We ran GGA-PBEsol on rhombohedral Bi4TeSe3 (space group R-3m) (+1% (0001) biaxial strain) and found that its relative change in the (0001) interplanar spacing is -1.675 %.

When rhombohedral InSc4N5 (space group R-3m) (+3% (0001) biaxial strain) is calculated with r2SCAN meta-GGA, the relative change in the (0001) interplanar spacing is -1.347 %.

We ran GGA-PBEsol on rhombohedral Ti3La4O12 (space group R-3) (-2.25% (0001) biaxial strain) and found that its relative change in the (0001) interplanar spacing is 1.960 %.

We ran GGA-PBE on hexagonal Sn2Fe3La (space group P6/mmm) (+0.8% (0001) biaxial strain) and found that its relative change in the (0001) interplanar spacing is -0.377 %.

When trigonal MoWN2 (space group P3m1) (-1.2% (0001) biaxial strain) is calculated with GGA-PBE, the relative change in the (0001) interplanar spacing is 0.851 %.

When trigonal Zn2HgCd3Se6 (space group P3m1) (-0.75% (0001) biaxial strain) is calculated with GGA-PBE, the relative change in the (0001) interplanar spacing is 0.559 %.

We ran GGA-PBEsol on 8H-SiC (space group P63mc) (+3% (0001) biaxial strain) and found that its relative change in the (0001) interplanar spacing is -0.604 %.

We ran GGA-PBE on CrFeNi2P2 (space group P-62m) (+1.5% biaxial strain in the (0001) plane) and found that its relative change in the (0001) interplanar spacing is -1.207 %.

We ran GGA-PBE on ZnSiN2 (space group R-3m) (-2% biaxial strain in the (0001) plane) and found that its relative change in the (0001) interplanar spacing is 0.755 %.

When Hf2NbMoN4 (space group P3m1) (+0.8% biaxial strain in the (0001) plane) is calculated with GGA-PBE, the relative change in the (0001) interplanar spacing is -0.520 %.

We ran GGA-PBEsol on rhombohedral Al2ScGaO6 (space group R3) (+2% (0001) biaxial strain) and found that its relative change in the (0001) interplanar spacing is -1.367 %.

We ran DFT-LDA on wurtzite AlSb (+0.75% (0001) biaxial strain) and found that its relative change in the (0001) interplanar spacing is -0.366 %.

We ran GGA-PBEsol on rhombohedral IrMo (space group R-3m) (+4.5% (0001) biaxial strain) and found that its relative change in the (0001) interplanar spacing is -2.354 %.

When trigonal TiZrS2Se2 (space group P3m1) (-3% (0001) biaxial strain) is calculated with PBE+D3(BJ), the relative change in the (0001) interplanar spacing is 1.964 %.

When trigonal ZrHf2S3Se3 (space group P3m1) (-0.75% (0001) biaxial strain) is calculated with r²SCAN+D3(BJ), the relative change in the (0001) interplanar spacing is 0.307 %.

When rhombohedral Ga8P7As (space group R3) (-1% (0001) biaxial strain) is calculated with GGA-PBEsol, the relative change in the (0001) interplanar spacing is 0.537 %.